formula	functional	remark	minimum energy thermochemically required for the reaction at 0 K [eV]
the gas-phase dissociative electron attachment e⁻ + CF2ClBr → CF2Br⁻ + Cl	r2SCAN-D4//ωB97X-D3(BJ)	not checked against measurements	1.17
the gas-phase dissociative electron attachment e⁻ + ZrOF2 → ZrOF + F⁻	r2SCAN-D4//ωB97X-D3(BJ)	not checked against measurements	3.17